Simulation summary

RPA@r²SCAN predicts that Cd₂Pt (space group Fm3̄m) has a heat of formation of -0.23 eV per atom.
DFT (r2SCAN) gives CdZnGe₂P₃As (space group P1) a reciprocal of the direction-averaged inverse hole effective mass of 0.204 m0.